Simulation summary

| Crystal | Space group | Case | Method | Result |
|---|---|---|---|---|
| CdSc₂InN (cadmium scandium indium nitride) | P4/mmm | - | PBEsol | lowest optical phonon frequency at Γ (imaginary shown as negative) 76.09 1/cm; phonon contribution to the basal-plane electrical resistivity at 300 K 24.15 μΩ·cm; ρ_ph(300 K) along c 29.16 μΩ·cm; λ 0.334; 300 K electron mean free path 6.859 nm |
| luzonite-type In₀.₇₅Ga₀.₂₅As | P-43m | - | PBEsol | mean atomic volume 27 A^3/atom |
| CsLuTe2 | R-3m | - | PET-OMAD-S+D3(BJ) (machine-learned potential) | ΔH_f -1.2 eV/atom |
| Li₃ClI₂ | Imm2 | -0.75% biaxial strain in the (001) plane | r2SCAN | mean atomic volume 28 A^3/atom |
| Sr-Ni-Zn compound SrNi₂Zn₂ | Fmmm | - | r2SCAN | mean atomic volume 17 A^3/atom |
| K2GaYO4 | P2/m | on the lattice of K2GaInO4 | HSE06 | calculated E_g (direct) 4.604 eV |
| CsNaMoCl₆ (cesium sodium molybdenum chloride) | P312 | +1.2% biaxial strain in the (0001) plane | MACE-MPA-0 (machine-learned potential) | mean atomic volume 36 A^3/atom |
| Hg₂Zn₄S₃Se₃ | P3m1 | +2% uniaxial strain along [0001], other dimensions held | HSE06 | calculated band gap E_g 1.4 eV |
| Pb₃HfTi₂O₉ (lead hafnium titanium oxide) | P4mm | - | MACE-MPA-0 (machine-learned potential) | ΔH_f -2.5 eV/atom |
| BaPb2V6O18 | C2 | - | PBEsol | lowest optical phonon frequency at Γ (imaginary shown as negative) 31.42 1/cm |
| InSbS₃ | Cmc2₁ | -1.2% uniaxial strain along [010] | r²SCAN+D3(BJ)-ATM | strain energy E_s 0.391 meV per atom; uniaxial stress (tension positive) -0.449 GPa |
| TaMoAs2 | Imm2 | -2% biaxial strain in the (100) plane | r2SCAN | mean atomic volume 16 A^3/atom |
| HfSnSe₂Te₂ | P-3m1 | - | HSE12s | calculated band gap E_g 0.0 eV |
| B₄AlP₃As₂ | R3m | - | r2SCAN | calculated density 3.678 g/cm³; average nearest-neighbor distance 2.040 Å; cell length a 3.396 Å; cell parameter along the c axis 42.43 Å; average distance from the B site to its 4 nearest neighbors 2.056 Å |
| FeBr₄ (iron bromide) | Cmmm | - | LDA | mean atomic volume 22 A^3/atom |
| Cu2Ga2STe3 | C2 | - | PBEsol | ΔH_f -0.3 eV/atom |